Computed values

[r²SCAN] Sr2Cu6As5 (I4/mmm), neutral Sr_i defect, supercell size: 26 atoms: largest atomic shift in the host crystal = 0.299 angstrom
[PBEsol] TiCo2Pt (P42/mmc), neutral H interstitial, 32-atom cell: largest atomic shift in the host crystal = 0.097 angstrom
[r²SCAN] In3GaN4 (I-42m), neutral Ga interstitial, 32-atom cell: largest atomic shift in the host crystal = 0.781 angstrom
[r²SCAN] Zr2In (P63/mmc), neutral H_i defect, supercell size: 36 atoms: largest atomic shift in the host crystal = 0.065 angstrom
[r²SCAN] MgScZn3 (P21/m), neutral Sc_i defect, supercell size: 40 atoms: largest atomic shift in the host crystal = 1.289 angstrom
[r²SCAN] AgCu2AsS4 (I-42m), neutral H interstitial, 40-atom cell: largest atomic shift in the host crystal = 0.819 angstrom
[r²SCAN] ScNi2P2 (P-3m1), neutral P_i defect, supercell size: 30 atoms: largest atomic shift in the host crystal = 1.624 angstrom
[PBEsol] Zr3WN6 (Cmc21), neutral W_i defect, supercell size: 40 atoms: largest atomic shift in the host crystal = 0.657 angstrom
[PBEsol] In2GaAlTe4 (I-42m), neutral Ga_i defect, supercell size: 32 atoms: largest atomic shift in the host crystal = 1.803 angstrom
[r²SCAN] PdCu2 (I4/mmm), neutral H_i defect, supercell size: 27 atoms: largest atomic shift in the host crystal = 0.179 angstrom
[r²SCAN+D3(BJ)] Mo3VS6Se2 (P3m1), neutral O_i defect, supercell size: 36 atoms (remark: doubtful: the cells may differ in a second way, such as a distortion that only some of them made, so their differences needn't come from the stated change): largest atomic shift in the host crystal = 1.714 angstrom
[PBEsol] V3Co13 (Amm2), neutral H_i defect, supercell size: 32 atoms (remark: doubtful): largest atomic shift in the host crystal = 0.095 angstrom
[r²SCAN] LiSrZnF6 (P312), neutral V_F defect, supercell size: 27 atoms: largest atomic shift in the host crystal = 0.471 angstrom
[r²SCAN] Rb2PdF5 (P4/mmm), neutral F interstitial, 32-atom cell: largest atomic shift in the host crystal = 0.316 angstrom
[PBEsol] Ba2TiSnO6 (Fm-3m), neutral Sn_i defect, supercell size: 30 atoms: largest atomic shift in the host crystal = 1.199 angstrom
[r²SCAN] Zn4HfSnO8 (P2/m), neutral H interstitial, 28-atom cell: largest atomic shift in the host crystal = 0.312 angstrom
[r²SCAN] Mo4Co3 (Cmmm), neutral C_i defect, supercell size: 28 atoms: largest atomic shift in the host crystal = 0.493 angstrom
[r²SCAN] La8SiGe5 (I-4), neutral H_i defect, supercell size: 28 atoms: largest atomic shift in the host crystal = 0.144 angstrom
[r²SCAN+D3(BJ)] paraelectric SbSI (Pnma), neutral Sb interstitial, 24-atom cell: largest atomic shift in the host crystal = 1.693 angstrom
[r²SCAN] MgZr3C2 (P63/mmc), neutral Ar_i defect, supercell size: 36 atoms: largest atomic shift in the host crystal = 0.865 angstrom
[r²SCAN] Sc6AlN7 (R-3), neutral N interstitial, 28-atom cell: largest atomic shift in the host crystal = 0.910 angstrom
[r²SCAN+D3(BJ)] Hf2TaSn2Se10 (C2/m), neutral Sn interstitial, 45-atom cell: largest atomic shift in the host crystal = 0.398 angstrom
[r²SCAN] Sc8Ta (I4/mmm), neutral Sc_i defect, supercell size: 27 atoms: largest atomic shift in the host crystal = 0.432 angstrom
[r²SCAN] Ga6N2PAs3 (P1), neutral Ga vacancy (site 5 of 6), 24-atom cell: largest atomic shift in the host crystal = 0.368 angstrom